crystal & symmetry & system & functional & remark & electron affinity χ [eV] \\
\hline
Al$_2$S$_2$Se & C2/m & sheet, layer number N = 1 & HISS & doubtful & 2.9 \\
KCd$_2$F$_5$ & Immm & (100) facet, t$_{film}$ = 8.7 Å & PBEsol & - & 3.6 \\
FrZnI$_3$ & Cmc2$_1$ & (010) facet, t$_{film}$ = 14.7 Å & PBEsol & - & 2.8 \\
AlBAs$_2$ & P-4m2 & (100) facet, t$_{film}$ = 9.1 Å & r2SCAN & - & 4.6 \\
BPSe$_4$ & I-4 & (100) facet, t$_{film}$ = 8.4 Å & PBEsol & - & 5.2 \\
AgCdGaTe$_3$ & Cm & (010) facet, t$_{film}$ = 8.9 Å & WC & - & 3.7 \\
TlSe-type InGaTe$_2$ & I4/mcm & (100) facet, t$_{film}$ = 8.3 Å & HSE06 & - & 4.7 \\
Cu$_2$ZnSnSeTe$_3$ & Cm & (010) facet, t$_{film}$ = 4.2 Å & PBEsol & - & 4.5 \\
TiS2I2 & C2/m & sheet, 3 layers & rVV10 & - & 5.2 \\
LiBaGaP$_2$ & C2/m & (100) facet, t$_{film}$ = 5.4 Å & PBEsol & - & 2.8 \\
Cu2SiSeTe2 & Cmc21 & (010) surface, 10.5 Å film & HSE06 & - & 4.7 \\
MgSn$_4$Te$_5$ & R-3m & (11-20) facet, t$_{film}$ = 8.8 Å & HSE03 & - & 3.8 \\